Relaxed structures from a DFT study of Ru at the coincidence interface of Mo(110) with Ti(0001)

They can include metastable forms and reference structures, such as a clean host or a free molecule. Learned potentials proposed many of the starting structures, and made any amorphous part.

A periodic cell (Mo90RuTi56), relaxed in r2SCAN with the first 29 atoms held:
147
Lattice="0 7.7175 0 -13.6428 0 0 -0.4604 0.2847 22.5876" pbc="T T T"
Ti -8.291 3.054 19.287
Ti -9.329 5.986 19.28
Ti -10.351 1.197 19.369
Ti -13.25 1.734 19.386
Ti -2.464 1.994 19.376
Ti -5.329 2.305 19.384
Ti -11.328 4.028 19.397
Ti -0.557 4.403 19.378
Ti -3.414 4.654 19.372
Ti -6.286 5.035 19.383
Ti -12.299 6.763 19.404
Ti -1.513 7.059 19.379
Ti -4.371 7.33 19.373
Ti -7.268 7.846 19.357
Mo -0.627 0.633 21.62
Mo -8.83 0.688 21.631
Mo -3.367 0.73 21.611
Mo -9.736 3.237 21.642
Mo -1.538 3.235 21.611
Mo -4.283 3.332 21.618
Mo -13.357 5.752 21.632
Mo -2.453 5.841 21.608
Mo -7.922 5.859 21.638
Mo -5.194 5.923 21.632
Mo -11.559 0.61 21.684
Mo -6.092 0.772 21.662
Mo -12.452 3.169 21.651
Mo -7.003 3.317 21.664
Mo -10.648 5.784 21.671
Mo -4.737 1.705 1.249
Mo -2.009 1.687 1.23
Mo -0.189 4.244 1.238
Mo -2.917 4.268 1.231
Mo -3.828 6.845 1.24
Mo -1.099 6.824 1.233
Mo -12.923 1.669 1.251
Mo -10.179 1.658 1.285
Mo -7.469 1.701 1.296
Mo -11.093 4.229 1.27
Mo -8.371 4.258 1.302
Mo -5.65 4.283 1.258
Mo -12.012 6.808 1.261
Mo -9.274 6.812 1.302
Mo -6.562 6.854 1.275
Mo -11.118 0.391 3.486
Mo -8.375 0.393 3.491
Mo -5.643 0.396 3.487
Mo -2.924 0.399 3.474
Mo -0.205 0.388 3.472
Mo -12.027 2.96 3.478
Mo -9.291 2.967 3.493
Mo -6.55 2.965 3.491
Mo -3.832 2.974 3.477
Mo -1.113 2.965 3.472
Mo -12.937 5.531 3.475
Mo -10.206 5.539 3.489
Mo -7.461 5.536 3.493
Mo -4.736 5.545 3.478
Mo -2.02 5.539 3.469
Mo -12.95 1.672 5.709
Mo -10.211 1.671 5.703
Mo -7.475 1.677 5.72
Mo -4.75 1.679 5.723
Mo -2.031 1.673 5.714
Mo -11.125 4.243 5.706
Mo -8.386 4.247 5.712
Mo -2.936 4.248 5.718
Mo -0.218 4.243 5.705
Mo -5.659 4.252 5.725
Mo -12.04 6.816 5.705
Mo -9.298 6.818 5.71
Mo -6.564 6.824 5.717
Mo -3.843 6.822 5.721
Mo -1.123 6.817 5.712
Mo -11.126 0.373 7.913
Mo -8.392 0.398 7.915
Mo -0.22 0.369 7.932
Mo -12.043 2.939 7.907
Mo -1.127 2.945 7.942
Mo -9.309 2.962 7.923
Mo -6.58 2.973 7.949
Mo -12.949 5.515 7.925
Mo -10.221 5.525 7.915
Mo -7.493 5.541 7.94
Mo -2.037 5.522 7.948
Mo -5.672 0.397 7.954
Mo -2.945 0.383 7.952
Mo -3.857 2.961 7.955
Mo -4.765 5.539 7.956
Mo -12.944 1.613 10.132
Mo -10.225 1.645 10.117
Mo -11.135 4.2 10.107
Mo -0.213 4.199 10.139
Mo -8.415 4.267 10.126
Mo -12.051 6.764 10.104
Mo -9.324 6.817 10.108
Mo -7.518 1.716 10.163
Mo -4.781 1.701 10.161
Mo -2.042 1.652 10.153
Mo -2.952 4.244 10.159
Mo -5.695 4.287 10.164
Mo -3.868 6.83 10.163
Mo -1.132 6.781 10.151
Mo -6.614 6.861 10.159
Ti -12.039 2.708 12.311
Ti -11.108 7.81 12.349
Ti -13.818 0.253 12.383
Ti -2.946 0.382 12.399
Ti -5.722 0.501 12.397
Ti -8.491 0.586 12.396
Ti -1.098 2.862 12.387
Ti -3.865 3.007 12.396
Ti -6.651 3.12 12.429
Ti -9.411 3.159 12.413
Ti -12.878 5.362 12.369
Ru -10.317 5.452 12.361
Ti -2.019 5.478 12.412
Ti -4.817 5.614 12.407
Ti -7.665 5.695 12.38
Ti -9.371 6.125 14.649
Ti -13.166 1.64 14.733
Ti -2.423 1.997 14.733
Ti -5.282 2.383 14.747
Ti -11.259 3.935 14.7
Ti -0.484 4.338 14.723
Ti -6.281 5.136 14.742
Ti -12.24 6.661 14.72
Ti -1.462 7.035 14.732
Ti -4.343 7.38 14.75
Ti -7.238 0.219 14.795
Ti -10.244 1.23 14.791
Ti -3.403 4.673 14.751
Ti -8.206 3.102 14.929
Ti -0.937 2.667 17.046
Ti -9.732 4.174 17.048
Ti -1.896 5.383 17.044
Ti -7.635 6.179 17.032
Ti -10.719 7.039 17.047
Ti -2.862 0.362 17.052
Ti -5.724 0.757 17.059
Ti -8.628 1.238 17.08
Ti -11.667 2.159 17.062
Ti -3.807 3.047 17.061
Ti -6.589 3.487 17.075
Ti -12.631 4.908 17.068
Ti -4.78 5.773 17.052
Ti -13.607 7.653 17.062

A periodic cell (Mo89RuTi56), relaxed in r2SCAN with the first 29 atoms held:
146
Lattice="0 7.7175 0 -13.6428 0 0 -0.4604 0.2847 22.5876" pbc="T T T"
Ti -8.291 3.054 19.287
Ti -9.329 5.986 19.28
Ti -10.351 1.197 19.369
Ti -13.25 1.734 19.386
Ti -2.464 1.994 19.376
Ti -5.329 2.305 19.384
Ti -11.328 4.028 19.397
Ti -0.557 4.403 19.378
Ti -3.414 4.654 19.372
Ti -6.286 5.035 19.383
Ti -12.299 6.763 19.404
Ti -1.513 7.059 19.379
Ti -4.371 7.33 19.373
Ti -7.268 7.846 19.357
Mo -0.627 0.633 21.62
Mo -8.83 0.688 21.631
Mo -3.367 0.73 21.611
Mo -9.736 3.237 21.642
Mo -1.538 3.235 21.611
Mo -4.283 3.332 21.618
Mo -13.357 5.752 21.632
Mo -2.453 5.841 21.608
Mo -7.922 5.859 21.638
Mo -5.194 5.923 21.632
Mo -11.559 0.61 21.684
Mo -6.092 0.772 21.662
Mo -12.452 3.169 21.651
Mo -7.003 3.317 21.664
Mo -10.648 5.784 21.671
Mo -1.997 1.695 1.233
Mo -2.907 4.275 1.235
Mo -0.177 4.252 1.241
Mo -1.088 6.832 1.236
Mo -3.816 6.853 1.243
Mo -12.912 1.677 1.253
Mo -10.168 1.669 1.286
Mo -7.458 1.711 1.298
Mo -4.726 1.711 1.252
Mo -11.082 4.239 1.271
Mo -8.361 4.268 1.305
Mo -5.641 4.29 1.261
Mo -12 6.817 1.264
Mo -9.262 6.823 1.303
Mo -6.551 6.863 1.279
Mo -11.098 0.407 3.491
Mo -8.358 0.412 3.495
Mo -5.623 0.412 3.491
Mo -2.904 0.413 3.479
Mo -0.184 0.402 3.477
Mo -12.006 2.973 3.483
Mo -9.274 2.985 3.497
Mo -6.529 2.983 3.493
Mo -3.809 2.99 3.481
Mo -1.091 2.979 3.478
Mo -12.915 5.543 3.479
Mo -10.188 5.556 3.494
Mo -7.442 5.555 3.495
Mo -4.716 5.561 3.485
Mo -1.996 5.554 3.477
Mo -12.917 1.694 5.719
Mo -10.184 1.697 5.72
Mo -7.447 1.704 5.723
Mo -4.715 1.704 5.726
Mo -1.995 1.693 5.722
Mo -11.097 4.271 5.718
Mo -8.352 4.274 5.708
Mo -5.626 4.281 5.725
Mo -2.902 4.269 5.723
Mo -0.18 4.263 5.722
Mo -12.014 6.84 5.708
Mo -9.27 6.842 5.717
Mo -3.807 6.844 5.724
Mo -1.09 6.836 5.719
Mo -6.538 6.855 5.728
Mo -11.083 0.403 7.916
Mo -8.383 0.446 7.934
Mo -11.982 2.958 7.932
Mo -9.281 3.004 7.912
Mo -6.541 3.007 7.945
Mo -12.9 5.536 7.941
Mo -10.184 5.561 7.911
Mo -7.46 5.585 7.938
Mo -5.628 0.43 7.952
Mo -2.901 0.408 7.967
Mo -0.171 0.394 7.954
Mo -3.809 2.992 7.965
Mo -1.083 2.971 7.956
Mo -1.993 5.549 7.965
Mo -4.72 5.57 7.962
Mo -12.936 1.615 10.11
Mo -7.42 1.793 10.097
Mo -13.801 4.19 10.142
Mo -8.365 4.313 10.12
Mo -11.989 6.821 10.134
Mo -9.27 6.855 10.144
Mo -6.562 6.936 10.137
Ru -10.164 1.722 10.185
Mo -4.724 1.746 10.17
Mo -1.998 1.661 10.175
Mo -11.083 4.278 10.155
Mo -2.902 4.26 10.176
Mo -5.646 4.353 10.156
Mo -1.074 6.77 10.166
Mo -3.822 6.867 10.175
Ti -8.699 1.147 12.329
Ti -2.895 0.38 12.418
Ti -5.755 0.645 12.409
Ti -11.669 2.171 12.365
Ti -0.969 2.756 12.418
Ti -3.834 3.041 12.415
Ti -6.696 3.316 12.382
Ti -12.706 5.019 12.406
Ti -1.937 5.436 12.415
Ti -4.803 5.692 12.411
Ti -7.678 6.055 12.391
Ti -13.667 7.778 12.403
Ti -9.658 4.1 12.52
Ti -10.696 6.962 12.538
Ti -7.353 0.252 14.678
Ti -10.331 1.079 14.7
Ti -13.223 1.591 14.726
Ti -2.467 2.006 14.732
Ti -5.36 2.448 14.715
Ti -8.277 3.037 14.708
Ti -11.359 3.819 14.715
Ti -0.561 4.314 14.743
Ti -3.44 4.713 14.736
Ti -6.364 5.189 14.692
Ti -12.321 6.564 14.744
Ti -1.512 7.03 14.731
Ti -4.411 7.424 14.731
Ti -9.292 5.917 14.754
Ti -5.762 0.777 17.039
Ti -6.686 3.506 17.038
Ti -2.883 0.36 17.052
Ti -8.649 1.277 17.058
Ti -11.671 2.112 17.079
Ti -0.947 2.649 17.057
Ti -3.837 3.058 17.056
Ti -9.685 4.113 17.051
Ti -12.626 4.888 17.088
Ti -1.912 5.378 17.05
Ti -4.8 5.765 17.051
Ti -7.629 6.244 17.054
Ti -10.712 7.015 17.07
Ti -13.623 7.637 17.074

A periodic cell (Mo89RuTi56), relaxed in r2SCAN with the first 29 atoms held:
146
Lattice="0 7.7175 0 -13.6428 0 0 -0.4604 0.2847 22.5876" pbc="T T T"
Ti -8.291 3.054 19.287
Ti -9.329 5.986 19.28
Ti -10.351 1.197 19.369
Ti -13.25 1.734 19.386
Ti -2.464 1.994 19.376
Ti -5.329 2.305 19.384
Ti -11.328 4.028 19.397
Ti -0.557 4.403 19.378
Ti -3.414 4.654 19.372
Ti -6.286 5.035 19.383
Ti -12.299 6.763 19.404
Ti -1.513 7.059 19.379
Ti -4.371 7.33 19.373
Ti -7.268 7.846 19.357
Mo -0.627 0.633 21.62
Mo -8.83 0.688 21.631
Mo -3.367 0.73 21.611
Mo -9.736 3.237 21.642
Mo -1.538 3.235 21.611
Mo -4.283 3.332 21.618
Mo -13.357 5.752 21.632
Mo -2.453 5.841 21.608
Mo -7.922 5.859 21.638
Mo -5.194 5.923 21.632
Mo -11.559 0.61 21.684
Mo -6.092 0.772 21.662
Mo -12.452 3.169 21.651
Mo -7.003 3.317 21.664
Mo -10.648 5.784 21.671
Mo -1.998 1.694 1.234
Mo -2.905 4.274 1.233
Mo -0.177 4.252 1.241
Mo -1.088 6.832 1.236
Mo -3.816 6.851 1.243
Mo -12.911 1.677 1.252
Mo -10.168 1.668 1.284
Mo -7.455 1.71 1.298
Mo -4.725 1.711 1.251
Mo -11.08 4.239 1.27
Mo -8.36 4.267 1.304
Mo -5.639 4.289 1.26
Mo -11.998 6.815 1.264
Mo -9.26 6.823 1.302
Mo -6.549 6.863 1.275
Mo -11.096 0.405 3.488
Mo -8.357 0.406 3.485
Mo -5.621 0.409 3.491
Mo -2.906 0.416 3.483
Mo -0.183 0.4 3.476
Mo -12.005 2.972 3.481
Mo -9.27 2.984 3.496
Mo -6.527 2.981 3.494
Mo -3.809 2.988 3.482
Mo -1.091 2.978 3.475
Mo -12.915 5.543 3.477
Mo -10.181 5.549 3.498
Mo -7.438 5.552 3.493
Mo -4.711 5.561 3.476
Mo -1.997 5.553 3.475
Mo -12.919 1.693 5.71
Mo -10.177 1.695 5.711
Mo -7.442 1.696 5.708
Mo -4.725 1.708 5.738
Mo -1.996 1.69 5.722
Mo -11.095 4.269 5.711
Mo -8.338 4.259 5.725
Mo -5.621 4.281 5.714
Mo -2.905 4.264 5.723
Mo -0.184 4.264 5.714
Mo -12.01 6.841 5.709
Mo -9.26 6.841 5.71
Mo -6.532 6.848 5.723
Mo -3.808 6.838 5.726
Mo -1.09 6.832 5.719
Mo -11.078 0.399 7.903
Mo -0.171 0.39 7.947
Mo -8.357 0.46 7.919
Mo -11.996 2.96 7.919
Mo -9.289 3.001 7.902
Ru -6.528 2.987 7.929
Mo -12.898 5.532 7.937
Mo -10.17 5.562 7.892
Mo -7.454 5.591 7.93
Mo -5.622 0.409 7.951
Mo -2.909 0.4 7.962
Mo -3.799 2.986 7.965
Mo -1.077 2.965 7.954
Mo -4.732 5.537 7.957
Mo -1.994 5.54 7.964
Mo -12.906 1.62 10.119
Mo -7.45 1.76 10.114
Mo -4.742 1.754 10.141
Mo -13.811 4.182 10.148
Mo -11.072 4.253 10.143
Mo -8.333 4.321 10.077
Mo -11.996 6.795 10.124
Mo -9.259 6.863 10.139
Mo -6.546 6.935 10.131
Mo -10.157 1.708 10.158
Mo -1.995 1.653 10.168
Mo -2.91 4.255 10.171
Mo -5.639 4.355 10.161
Mo -1.076 6.769 10.164
Mo -3.822 6.859 10.173
Ti -2.893 0.388 12.41
Ti -5.75 0.656 12.395
Ti -8.654 1.166 12.442
Ti -11.721 2.216 12.439
Ti -0.988 2.758 12.414
Ti -3.854 3.04 12.397
Ti -6.709 3.334 12.374
Ti -12.705 5.038 12.407
Ti -1.938 5.441 12.418
Ti -4.803 5.7 12.421
Ti -7.671 6.062 12.382
Ti -13.669 7.777 12.404
Ti -9.656 4.073 12.474
Ti -10.705 7.009 12.506
Ti -7.322 0.24 14.703
Ti -10.345 1.071 14.732
Ti -13.25 1.59 14.742
Ti -2.48 2.011 14.732
Ti -5.379 2.448 14.703
Ti -8.293 3.066 14.713
Ti -11.352 3.844 14.727
Ti -0.553 4.314 14.737
Ti -3.441 4.71 14.735
Ti -6.367 5.188 14.699
Ti -9.306 5.941 14.729
Ti -12.323 6.578 14.745
Ti -1.517 7.031 14.731
Ti -4.405 7.435 14.729
Ti -5.753 0.781 17.044
Ti -6.682 3.505 17.041
Ti -9.689 4.13 17.049
Ti -1.913 5.378 17.049
Ti -4.802 5.774 17.049
Ti -2.88 0.362 17.053
Ti -8.654 1.283 17.064
Ti -11.672 2.117 17.085
Ti -0.953 2.658 17.058
Ti -3.846 3.059 17.053
Ti -12.635 4.893 17.09
Ti -7.639 6.24 17.053
Ti -10.711 7.012 17.068
Ti -13.625 7.64 17.078

A periodic cell (Mo90RuTi56), relaxed in r2SCAN with the first 29 atoms held:
147
Lattice="0 7.7175 0 -13.6428 0 0 -0.4604 0.2847 22.5876" pbc="T T T"
Ti -8.291 3.054 19.287
Ti -9.329 5.986 19.28
Ti -10.351 1.197 19.369
Ti -13.25 1.734 19.386
Ti -2.464 1.994 19.376
Ti -5.329 2.305 19.384
Ti -11.328 4.028 19.397
Ti -0.557 4.403 19.378
Ti -3.414 4.654 19.372
Ti -6.286 5.035 19.383
Ti -12.299 6.763 19.404
Ti -1.513 7.059 19.379
Ti -4.371 7.33 19.373
Ti -7.268 7.846 19.357
Mo -0.627 0.633 21.62
Mo -8.83 0.688 21.631
Mo -3.367 0.73 21.611
Mo -9.736 3.237 21.642
Mo -1.538 3.235 21.611
Mo -4.283 3.332 21.618
Mo -13.357 5.752 21.632
Mo -2.453 5.841 21.608
Mo -7.922 5.859 21.638
Mo -5.194 5.923 21.632
Mo -11.559 0.61 21.684
Mo -6.092 0.772 21.662
Mo -12.452 3.169 21.651
Mo -7.003 3.317 21.664
Mo -10.648 5.784 21.671
Mo -12.924 1.667 1.249
Mo -2.01 1.686 1.23
Mo -0.19 4.243 1.238
Mo -2.921 4.266 1.23
Mo -3.828 6.844 1.239
Mo -1.101 6.822 1.232
Mo -10.18 1.657 1.286
Mo -7.471 1.7 1.296
Mo -4.74 1.702 1.251
Mo -11.095 4.228 1.27
Mo -8.373 4.256 1.305
Mo -5.652 4.282 1.258
Mo -12.011 6.807 1.263
Mo -9.274 6.811 1.301
Mo -6.564 6.853 1.276
Mo -11.119 0.388 3.484
Mo -8.378 0.39 3.494
Mo -5.645 0.394 3.485
Mo -2.929 0.396 3.47
Mo -0.207 0.386 3.472
Mo -12.028 2.957 3.479
Mo -9.293 2.965 3.492
Mo -6.554 2.963 3.494
Mo -3.835 2.972 3.476
Mo -1.116 2.962 3.469
Mo -12.939 5.528 3.473
Mo -10.208 5.536 3.491
Mo -7.464 5.533 3.495
Mo -4.742 5.543 3.481
Mo -2.021 5.538 3.471
Mo -12.954 1.668 5.703
Mo -10.214 1.669 5.712
Mo -7.478 1.674 5.717
Mo -4.756 1.673 5.723
Mo -2.033 1.67 5.712
Mo -11.127 4.239 5.702
Mo -8.391 4.245 5.719
Mo -5.664 4.248 5.725
Mo -2.942 4.243 5.714
Mo -0.219 4.241 5.708
Mo -12.04 6.812 5.705
Mo -9.301 6.814 5.714
Mo -6.573 6.819 5.726
Mo -3.848 6.817 5.719
Mo -1.13 6.813 5.705
Mo -11.137 0.373 7.916
Mo -8.408 0.387 7.938
Mo -2.951 0.376 7.949
Mo -0.221 0.368 7.928
Mo -12.041 2.94 7.919
Mo -1.134 2.937 7.935
Mo -9.308 2.961 7.914
Mo -12.959 5.507 7.908
Mo -10.226 5.527 7.925
Mo -7.495 5.537 7.946
Mo -2.042 5.516 7.943
Mo -5.678 0.39 7.952
Mo -6.587 2.963 7.951
Mo -3.86 2.953 7.952
Mo -4.771 5.53 7.954
Mo -12.965 1.613 10.112
Mo -10.239 1.645 10.112
Mo -11.146 4.203 10.116
Mo -0.22 4.19 10.132
Mo -12.054 6.775 10.114
Mo -9.335 6.809 10.12
Mo -1.13 6.778 10.14
Mo -2.047 1.643 10.152
Mo -7.526 1.696 10.156
Mo -4.785 1.688 10.163
Mo -2.958 4.232 10.152
Mo -8.428 4.258 10.161
Mo -5.696 4.271 10.162
Mo -3.869 6.825 10.157
Mo -6.613 6.85 10.163
Ti -12.008 2.674 12.346
Ti -12.978 5.291 12.329
Ti -13.786 0.241 12.379
Ru -11.215 0.266 12.399
Ti -8.618 0.445 12.366
Ti -2.947 0.372 12.408
Ti -5.75 0.484 12.4
Ti -1.082 2.855 12.392
Ti -9.381 3.041 12.37
Ti -3.862 2.993 12.395
Ti -6.635 3.096 12.407
Ti -2.026 5.463 12.39
Ti -10.342 5.608 12.371
Ti -4.785 5.607 12.387
Ti -7.574 5.68 12.419
Ti -10.316 1.177 14.666
Ti -13.177 1.634 14.721
Ti -2.413 1.992 14.736
Ti -5.278 2.381 14.742
Ti -11.22 3.944 14.733
Ti -0.49 4.325 14.738
Ti -3.383 4.686 14.749
Ti -12.178 6.643 14.659
Ti -1.45 7.008 14.712
Ti -4.362 7.379 14.743
Ti -7.257 0.299 14.798
Ti -6.228 5.149 14.765
Ti -9.275 6.074 14.85
Ti -8.291 3.202 14.88
Ti -2.856 0.355 17.041
Ti -8.67 1.258 17.05
Ti -0.926 2.659 17.05
Ti -6.618 3.47 17.046
Ti -1.895 5.377 17.049
Ti -7.587 6.202 17.042
Ti -13.61 7.638 17.05
Ti -5.71 0.766 17.063
Ti -11.659 2.141 17.059
Ti -3.81 3.053 17.052
Ti -9.712 4.159 17.079
Ti -12.62 4.919 17.055
Ti -4.758 5.767 17.065
Ti -10.745 7.056 17.055

A slab (Mo90RuTi56, net moment 14.3 μB), relaxed in r2SCAN with the first 29 atoms held:
147
Lattice="0 7.7175 0 -13.6428 0 0 0 0 33.23" pbc="T T F"
Ti -8.291 3.054 13.339
Ti -9.329 5.986 13.331
Ti -7.268 0.128 13.408
Ti -10.351 1.197 13.42
Ti -13.25 1.734 13.438
Ti -2.464 1.994 13.427
Ti -5.329 2.305 13.435
Ti -11.328 4.028 13.448
Ti -0.557 4.403 13.429
Ti -3.414 4.654 13.423
Ti -6.286 5.035 13.434
Ti -1.513 7.059 13.43
Ti -4.371 7.33 13.424
Ti -12.299 6.763 13.455
Mo -11.559 0.61 15.735
Mo -0.627 0.633 15.671
Mo -8.83 0.688 15.682
Mo -3.367 0.73 15.662
Mo -6.092 0.772 15.713
Mo -12.452 3.169 15.702
Mo -9.736 3.237 15.693
Mo -1.538 3.235 15.662
Mo -7.003 3.317 15.715
Mo -4.283 3.332 15.669
Mo -13.357 5.752 15.683
Mo -10.648 5.784 15.722
Mo -2.453 5.841 15.659
Mo -7.922 5.859 15.689
Mo -5.194 5.923 15.683
Ti -9.531 3.45 5.063
Ti -5.797 0.893 6.429
Ti -12.467 4.757 6.441
Ti -2.83 0.352 6.475
Ti -11.541 2.073 6.54
Ti -0.88 2.57 6.484
Ti -3.842 3.088 6.48
Ti -6.858 3.597 6.485
Ti -1.887 5.324 6.486
Ti -4.862 5.83 6.532
Ti -7.778 6.381 6.481
Ti -10.608 7.019 6.504
Ti -13.515 7.479 6.537
Ti -8.746 1.495 6.739
Ru -9.582 4.455 7.131
Ti -0.515 4.296 8.64
Ti -7.264 0.318 8.721
Ti -13.23 1.514 8.694
Ti -2.49 2.053 8.668
Ti -5.428 2.573 8.652
Ti -3.473 4.767 8.678
Ti -6.477 5.288 8.691
Ti -12.202 6.428 8.712
Ti -1.535 7.017 8.686
Ti -4.431 7.559 8.654
Ti -10.397 0.947 8.843
Ti -11.341 3.704 8.87
Ti -8.308 3.109 9.001
Ti -9.303 6.095 8.961
Ti -2.872 0.363 11.09
Ti -5.741 0.818 11.084
Ti -8.678 1.207 11.15
Ti -0.939 2.65 11.093
Ti -3.827 3.062 11.101
Ti -6.609 3.527 11.118
Ti -9.741 4.16 11.146
Ti -12.681 4.876 11.137
Ti -1.917 5.359 11.095
Ti -4.785 5.802 11.083
Ti -7.585 6.232 11.143
Ti -13.628 7.618 11.114
Ti -11.686 2.092 11.163
Ti -10.79 7.012 11.171
Mo -10.629 1.949 17.925
Mo -13.371 1.957 17.889
Mo -7.923 1.991 17.934
Mo -5.19 1.994 17.886
Mo -2.457 1.976 17.867
Mo -11.543 4.519 17.91
Mo -8.824 4.548 17.943
Mo -0.636 4.532 17.875
Mo -6.103 4.572 17.896
Mo -3.369 4.557 17.867
Mo -12.459 7.097 17.902
Mo -9.724 7.103 17.941
Mo -7.016 7.144 17.913
Mo -4.279 7.134 17.875
Mo -1.548 7.112 17.869
Mo -11.558 0.684 20.131
Mo -8.821 0.688 20.137
Mo -6.088 0.691 20.124
Mo -3.365 0.694 20.108
Mo -0.643 0.682 20.112
Mo -12.466 3.253 20.123
Mo -9.736 3.262 20.138
Mo -6.996 3.261 20.131
Mo -4.273 3.269 20.111
Mo -1.551 3.259 20.108
Mo -13.376 5.824 20.117
Mo -10.649 5.833 20.136
Mo -7.907 5.831 20.136
Mo -5.181 5.84 20.116
Mo -2.458 5.835 20.106
Mo -2.457 1.975 22.346
Mo -3.365 4.547 22.345
Mo -0.642 4.547 22.347
Mo -4.273 7.12 22.347
Mo -1.55 7.119 22.346
Mo -13.376 1.975 22.35
Mo -10.644 1.973 22.361
Mo -7.912 1.975 22.36
Mo -5.182 1.975 22.352
Mo -11.555 4.546 22.36
Mo -8.823 4.547 22.36
Mo -6.092 4.548 22.356
Mo -12.466 7.119 22.355
Mo -9.733 7.119 22.361
Mo -7.002 7.12 22.359
Mo -11.556 0.689 24.595
Mo -8.823 0.688 24.599
Mo -6.091 0.688 24.594
Mo -3.365 0.688 24.588
Mo -0.641 0.689 24.589
Mo -12.466 3.262 24.593
Mo -9.734 3.261 24.598
Mo -7.001 3.261 24.596
Mo -4.273 3.261 24.59
Mo -1.549 3.261 24.587
Mo -13.375 5.834 24.591
Mo -10.646 5.834 24.597
Mo -7.912 5.833 24.598
Mo -5.182 5.833 24.592
Mo -2.457 5.834 24.587
Mo -13.375 1.978 26.718
Mo -10.646 1.978 26.72
Mo -7.912 1.972 26.719
Mo -5.182 1.971 26.718
Mo -2.457 1.975 26.718
Mo -8.823 4.547 26.719
Mo -6.091 4.544 26.719
Mo -3.364 4.545 26.718
Mo -11.556 4.55 26.72
Mo -0.641 4.55 26.718
Mo -12.466 7.123 26.719
Mo -9.734 7.121 26.719
Mo -7.001 7.116 26.719
Mo -4.272 7.117 26.718
Mo -1.549 7.121 26.718

A slab (Mo90RuTi56, net moment 10.8 μB), relaxed in r2SCAN with the first 29 atoms held:
147
Lattice="0 7.7175 0 -13.6428 0 0 0 0 33.23" pbc="T T F"
Ti -8.291 3.054 13.339
Ti -9.329 5.986 13.331
Ti -7.268 0.128 13.408
Ti -10.351 1.197 13.42
Ti -13.25 1.734 13.438
Ti -2.464 1.994 13.427
Ti -5.329 2.305 13.435
Ti -11.328 4.028 13.448
Ti -0.557 4.403 13.429
Ti -3.414 4.654 13.423
Ti -6.286 5.035 13.434
Ti -1.513 7.059 13.43
Ti -4.371 7.33 13.424
Ti -12.299 6.763 13.455
Mo -11.559 0.61 15.735
Mo -0.627 0.633 15.671
Mo -8.83 0.688 15.682
Mo -3.367 0.73 15.662
Mo -6.092 0.772 15.713
Mo -12.452 3.169 15.702
Mo -9.736 3.237 15.693
Mo -1.538 3.235 15.662
Mo -7.003 3.317 15.715
Mo -4.283 3.332 15.669
Mo -13.357 5.752 15.683
Mo -10.648 5.784 15.722
Mo -2.453 5.841 15.659
Mo -7.922 5.859 15.689
Mo -5.194 5.923 15.683
Ru -10.547 5.431 5.119
Ti -2.864 0.368 6.482
Ti -5.81 0.832 6.546
Ti -8.686 1.454 6.517
Ti -11.562 2.17 6.522
Ti -0.867 2.55 6.527
Ti -3.798 3.101 6.462
Ti -6.729 3.627 6.481
Ti -12.484 4.849 6.546
Ti -1.859 5.353 6.502
Ti -4.851 5.859 6.497
Ti -7.945 6.314 6.473
Ti -13.47 7.528 6.48
Ti -10.623 6.997 6.817
Ti -9.67 4.238 6.87
Ti -7.412 0.298 8.692
Ti -13.175 1.487 8.693
Ti -2.502 2.051 8.682
Ti -5.378 2.577 8.664
Ti -0.573 4.273 8.693
Ti -3.482 4.779 8.66
Ti -6.445 5.334 8.655
Ti -1.508 7.061 8.659
Ti -4.415 7.511 8.697
Ti -10.296 1.159 8.805
Ti -8.202 3.04 8.799
Ti -12.359 6.487 8.836
Ti -11.413 3.755 8.886
Ti -9.26 5.957 9.006
Ti -2.883 0.364 11.103
Ti -5.75 0.814 11.088
Ti -0.942 2.649 11.104
Ti -3.829 3.072 11.101
Ti -6.657 3.534 11.101
Ti -9.685 4.064 11.125
Ti -1.919 5.378 11.09
Ti -4.789 5.779 11.099
Ti -10.765 7.03 11.14
Ti -0.023 7.634 11.139
Ti -8.632 1.255 11.15
Ti -11.718 2.088 11.166
Ti -12.667 4.888 11.171
Ti -7.569 6.257 11.151
Mo -10.629 1.949 17.925
Mo -13.371 1.957 17.889
Mo -7.923 1.991 17.934
Mo -5.19 1.993 17.886
Mo -2.458 1.976 17.866
Mo -11.543 4.519 17.91
Mo -8.825 4.548 17.943
Mo -0.636 4.532 17.875
Mo -6.104 4.572 17.895
Mo -3.369 4.557 17.866
Mo -12.459 7.097 17.902
Mo -9.725 7.103 17.941
Mo -7.016 7.143 17.914
Mo -4.279 7.134 17.874
Mo -1.548 7.112 17.869
Mo -11.559 0.684 20.131
Mo -8.821 0.687 20.137
Mo -6.089 0.691 20.123
Mo -3.366 0.693 20.108
Mo -0.643 0.681 20.112
Mo -12.467 3.252 20.123
Mo -9.736 3.262 20.138
Mo -6.996 3.26 20.131
Mo -4.274 3.269 20.111
Mo -1.552 3.258 20.108
Mo -13.376 5.823 20.117
Mo -10.649 5.832 20.136
Mo -7.907 5.831 20.136
Mo -5.182 5.84 20.115
Mo -2.458 5.834 20.106
Mo -2.458 1.974 22.345
Mo -3.365 4.546 22.345
Mo -0.642 4.546 22.347
Mo -4.274 7.119 22.347
Mo -1.551 7.118 22.346
Mo -13.377 1.974 22.35
Mo -10.645 1.972 22.361
Mo -7.913 1.974 22.36
Mo -5.182 1.974 22.352
Mo -11.556 4.545 22.359
Mo -8.823 4.546 22.36
Mo -6.092 4.547 22.356
Mo -12.467 7.118 22.355
Mo -9.734 7.118 22.361
Mo -7.003 7.119 22.359
Mo -11.557 0.688 24.595
Mo -8.824 0.687 24.599
Mo -6.091 0.686 24.594
Mo -3.366 0.687 24.588
Mo -0.642 0.687 24.589
Mo -12.467 3.26 24.593
Mo -9.735 3.259 24.599
Mo -7.002 3.259 24.596
Mo -4.274 3.259 24.59
Mo -1.55 3.26 24.587
Mo -13.376 5.832 24.591
Mo -10.647 5.832 24.597
Mo -7.913 5.832 24.598
Mo -5.183 5.831 24.592
Mo -2.458 5.832 24.587
Mo -13.376 1.976 26.718
Mo -10.647 1.976 26.72
Mo -7.913 1.971 26.719
Mo -5.183 1.97 26.718
Mo -2.458 1.973 26.718
Mo -11.557 4.549 26.72
Mo -8.824 4.545 26.719
Mo -6.092 4.542 26.719
Mo -3.365 4.544 26.718
Mo -0.642 4.549 26.718
Mo -12.467 7.121 26.719
Mo -9.736 7.12 26.719
Mo -7.002 7.115 26.719
Mo -4.273 7.115 26.718
Mo -1.55 7.12 26.718
